* VRh₆Ir₂ [No. 12]: DFT-r2SCAN average volume per atom 13.8 Å³ per atom
* Ba2CdRuO6 [C2/m]: DFT-r2SCAN average volume per atom 14.3 Å³ per atom
* Mg₃NiPt₂In₃ [No. 189]: DFT-r2SCAN average QTAIM charge of Mg 1.60 e, average QTAIM charge of Ni -0.94 e, average QTAIM charge of Pt -1.96 e, average QTAIM charge of In 0.02 e
* RbPuSnS3 [P21/m]: r2SCAN+rVV10 magnetic moment on the plutonium atom 4.72 μB
* Nb₃W₄Mo₄ [No. 12]: DFT-r2SCAN ΔH_f -0.07 eV/atom
* Li₂Sn₃(P₂O₇)₂ [No. 2]: DFT-r2SCAN per-atom electron population of the occupied O(2p) states 5.0, occupied O 2p band centre relative to the VBM -4.04 eV
* Pd4In3Al [P4/mmm]: DFT-r2SCAN optical dielectric constant (real part, 633 nm) -4.1, imaginary permittivity ε″ at 633 nm 6.2
* SrNi2TeO6 [R3]: r2SCAN+U modulus of the Ni atomic spin moment with SO coupling 1.67 μB
* In3Te3I [Pnma]: r2SCAN+rVV10 distance to the convex hull 0.0 meV atom⁻¹, crystal binding energy relative to isolated atoms 2.91 eV/atom, mass density 5.56 g cm⁻³, spin-orbit-corrected formation energy per atom -0.486 eV/atom
* LaY₃Mg₄ [No. 123]: DFT-r2SCAN d ln μ/d ln V of the magnetic moment μ 1.50, B 40.0 GPa
* Ir₂GaAl [No. 225]: DFT-r2SCAN per-atom electron population of the occupied Ir(5d) states 8.1, DOS-weighted average of E − E_F over occupied Ir 5d states -4.11 eV, per-atom electron population of the occupied Ga(4s) states 0.9, DOS-weighted average of E − E_F over occupied Ga 4s states -9.38 eV, per-atom electron population of the occupied Ga(4p) states 2.2, DOS-weighted average of E − E_F over occupied Ga 4p states -5.92 eV
* HoPt [Pnma]: DFT-r2SCAN imaginary part of the interband dielectric function at 0.5 eV 39, imaginary part of the interband dielectric function at 0.75 eV 35, imaginary part of the interband dielectric function at 1 eV 36, imaginary part of the interband dielectric function at 1.25 eV 30, imaginary part of the interband dielectric function at 1.5 eV 20, imaginary part of the interband dielectric function at 2 eV 13
* HgZr₄(PO₄)₆ [No. 148]: DFT-r2SCAN ΔH_f -2.81 eV/atom
* C₁₁H₁₁FN₂O [No. 4]: r2SCAN+rVV10 distance to the convex hull 243 meV atom⁻¹, crystal binding energy relative to isolated atoms 4.95 eV/atom, mass density 1.49 g cm⁻³
* Ca₃GaAlSi₂ [No. 44]: DFT-r2SCAN average QTAIM charge of Ca 1.37 e, average QTAIM charge of Ga -1.18 e, average QTAIM charge of Al 0.99 e, average QTAIM charge of Si -1.96 e
* TaVGeC [No. 187]: DFT-r2SCAN reflectance at a wavelength of 450 nm 51 %, reflectance at a wavelength of 550 nm 49 %, reflectance at a wavelength of 633 nm 51 %, reflectance at a wavelength of 650 nm 52 %